Calculated properties

bare amorphous Al2O3 substrate, surface Al atom (bonded to 4 O, and to Cl of the adsorbate; 1.0 Å below the adsorbate-free surface's top heavy atom) beside intact adsorbed HfCl4, adsorbed at an areal density of 0.90/nm² | HSE06 ΔSCF on r2SCAN+rVV10 geometries (remark: its lab check passed, but had no case like this; one small patch, and a learned potential made the glass; at best metastable, as a reacted form is lower) | Al 2p3/2 chemical shift referenced to the substrate's own Al 2p3/2 line: 0.58 eV